Computed values

| crystal | case | method | remark | result |
|---|---|---|---|---|
| a-SiO2 with an OH site density of 4.1 sites/nm² | reaction O-H* + HfCl4 → O-HfCl3* + HCl at a full inhibitor layer of phenol (bound by phenol + OH* → C6H5O* + H2O; 4.1 per nm²), less one molecule per cell,, 1.45 nm² surface unit cell | r²SCAN+rVV10 | one patch of a glass that a learned potential made; the slab has a lower form | Bader atomic charge of the O atom taking part in the reaction, at the transition state -1.50 e; Bader atomic charge of the H atom taking part in the reaction, at the transition state 0.47 e; Bader atomic charge of the Hf atom taking part in the reaction, at the transition state 2.53 e; Bader atomic charge of the Cl atom taking part in the reaction, at the transition state -0.50 e |
| product state of O-H* + RuCpEt(CO)2 → O-Ru(C5H5)(CO)2* + C2H6 on amorphous TiO2 with 4.1 OH per nm² | reaction Ru(C5H5)(CO)2* + H2 → RuH(C5H5)(CO)2* + H* (with that H on an atom that held the fragment), 1.46 nm² surface unit cell | r²SCAN+rVV10 | one patch of a glass that a learned potential made | Bader atomic charge of the O atom taking part in the reaction, at the transition state -1.02 e; Bader atomic charge of the Ru atom taking part in the reaction, at the transition state 0.96 e |
| bare TiN(100) | reaction [C8H17O3P]H* + MoCl5 → [C8H17O3P]MoCl4* + HCl at a full inhibitor layer of octylphosphonic acid (bound by OctPO3H2 → PC8H18O3* + ½ H2; 5.0 per nm²), less one molecule per cell,, 1.78 nm² cell | r²SCAN+rVV10 | an unconfirmed saddle | Bader atomic charge of the O atom taking part in the reaction, at the transition state -1.48 e; Bader atomic charge of the H atom taking part in the reaction, at the transition state 0.56 e; Bader atomic charge of the Mo atom taking part in the reaction, at the transition state 1.69 e; Bader atomic charge of the Cl atom taking part in the reaction, at the transition state -0.63 e |
| amorphous Al2O3 with 7.2 OH per nm² | reaction O-H* + ZnEt2 → O-ZnEt* + C2H6 (ZnEt2 = diethylzinc) at a full inhibitor layer of (dimethylamino)trimethylsilane (bound by SiMe3(NMe2) + H* → SiC3H9* + C2H7N; 2.7 per nm²), 1.11 nm² cell | r²SCAN+rVV10 | one patch of a glass that a learned potential made; the slab has a lower form | Bader atomic charge of the O atom taking part in the reaction, at the transition state -1.58 e; Bader atomic charge of the H atom taking part in the reaction, at the transition state 0.47 e; Bader atomic charge of the Zn atom taking part in the reaction, at the transition state 0.98 e; Bader atomic charge of the C atom taking part in the reaction, at the transition state -0.40 e |
| a-HfO2 with an OH site density of 6.7 sites/nm² | reaction C4H11O3Si* + H* → C4H10 + H2O3Si* at a full inhibitor layer of butyltrihydroxysilane (bound by Si(nBu)(OH)3 + OH* → SiC4H11O3* + H2O; 4.2 per nm²), 1.19 nm² surface unit cell | r²SCAN+rVV10 | one patch of a glass that a learned potential made; other bonds change too | Bader atomic charge of the O atom taking part in the reaction, at the transition state -1.27 e; Bader atomic charge of the H atom taking part in the reaction, at the transition state 0.35 e; Bader atomic charge of the Si atom taking part in the reaction, at the transition state 3.21 e; Bader atomic charge of the C atom taking part in the reaction, at the transition state -0.76 e |
| w-CoO(0001) with a bridging OH density of 5.7 × 10¹⁴ cm⁻² (Co native oxide model) | reaction O-H* + Hf(NMe2)4 → O-Hf(NMe2)3* + HNMe2 (Hf(NMe2)4 = tetrakis(dimethylamido)hafnium) at a full inhibitor layer of butylphosphonic acid (bound by BuPO3H2 → PC4H10O3* + H*; 2.8 per nm²), 1.40 nm² surface unit cell | r²SCAN+rVV10 | a surface atom is drawn up, over an unknown barrier; an unconfirmed saddle; other bonds change too | Bader atomic charge of the O atom taking part in the reaction, at the transition state -1.31 e; Bader atomic charge of the H atom taking part in the reaction, at the transition state 0.58 e; Bader atomic charge of the Hf atom taking part in the reaction, at the transition state 2.49 e; Bader atomic charge of the N atom taking part in the reaction, at the transition state -1.25 e |
| amorphous WO3 with an OH density of 4.1 nm⁻², as a model of native W oxide | reaction O-H* + Mo(MeCp)(CO)2(NO) → O-Mo(CO)2(NO)* + MeCpH (Mo(MeCp)(CO)2(NO) = dicarbonyl(methylcyclopentadienyl)(nitrosyl)molybdenum), 1.46 nm² surface unit cell | r²SCAN+rVV10 | one patch of a glass that a learned potential made | Bader atomic charge of the O atom taking part in the reaction, at the transition state -1.00 e; Bader atomic charge of the H atom taking part in the reaction, at the transition state 0.38 e; Bader atomic charge of the Mo atom taking part in the reaction, at the transition state 1.52 e |
| β-Si3N4(0001) with 6.0 OH and 6.0 NH per nm², carrying the product of Mo(cht)(CO)3 → Mo(cht)(CO)2* + CO | reaction Mo(cht)(CO)2* + H2 → Mo(cht)(CO)2(H2) (which leaves the surface), 1.50 nm² cell | r²SCAN+rVV10 | the precursor's own reaction is doubtful; the slab has a lower form | Bader atomic charge of the O atom taking part in the reaction, at the transition state -1.49 e; Bader atomic charge of the Mo atom taking part in the reaction, at the transition state 1.39 e |
| hydroxylated monoclinic ZrO2 (-111) surface with a bridging OH density of 4.5 nm⁻² | reaction Ru(acac)2(CO)2 → Ru(acac)2(CO)* + CO (Ru(acac)2(CO)2 = bis(acetylacetonato)dicarbonylruthenium), 1.33 nm² surface unit cell | r²SCAN+rVV10 | - | Bader atomic charge of the O atom taking part in the reaction, at the transition state -1.26 e; Bader atomic charge of the Ru atom taking part in the reaction, at the transition state 1.42 e; Bader atomic charge of the C atom taking part in the reaction, at the transition state 1.19 e |
| rutile SnO2(110), hydroxylated (terminal OH: 4.7 nm⁻², bridging OH: 4.7 nm⁻²) | reaction O-H* + Ru(tmm)(CO)3 → O-Ru(CO)3(tmm·H)* (Ru(tmm)(CO)3 = tricarbonyl(trimethylenemethane)ruthenium), 1.29 nm² surface unit cell | r²SCAN+rVV10 | other bonds change too; sensitive to the slab's thickness | Bader atomic charge of the O atom taking part in the reaction, at the transition state -1.24 e; Bader atomic charge of the H atom taking part in the reaction, at the transition state 0.25 e; Bader atomic charge of the Ru atom taking part in the reaction, at the transition state 0.96 e; Bader atomic charge of the C atom taking part in the reaction, at the transition state -0.21 e |